## a free-standing (-201) film of 6 cation layers cut from β (C2/m) Ga2O3, indexed on a 12.2 × 3.0 × 5.8 Å cell, at +2% biaxial strain, bare
r2SCAN+rVV10 results
remark: not checked against measurements
in-plane stress along the 3.10 Å cell edge in the bulk crystal at the same strain (tensile positive): 7.45 GPa
σ22 for bulk material strained to match the film (axis 2 in-plane and perpendicular to the 3.10 Å cell edge, tension positive): 5.71 GPa
magnitude of the in-plane shearing stress parallel to the cell's 3.10 Å side in a bulk crystal under identical strain: 0.01 GPa
surface stress fxx (x along the 3.10 Å cell edge, tensile > 0): -2.34 N/m
surface stress component perpendicular to the 3.10 Å axis (positive in tension): -1.17 N/m
absolute in-plane shear surface stress parallel to the 3.10 Å cell edge: 0.01 N/m